Crystal & Case & Functional & Remark & Internuclear distance r between the attacked boron and the leaving oxygen [angstrom] & Distance from the molecule-derived O to the attacked B site [angstrom] & Separation between the incoming molecule's O and the transferred H [angstrom] & r(leaving O···transferred H) [angstrom] \\
\hline
BPSG dielectric containing three boron and two phosphorus atoms per 14 silicon atoms (represented by Si28B6P4O75) & reaction B-O + CH3OH → B-OCH3 + H-O of one molecule with one B-O bond, at one 1.36 Å bond picked as typical, with the attacked B bonded to 3 O, and the leaving O to 1 B and 1 Si at an angle of 124° to the bond, with the molecule beside it, before it reacts & r2SCAN+rVV10 & the glass is a bond-switching model & 1.36 & 4.75 & 0.97 & 4.77 \\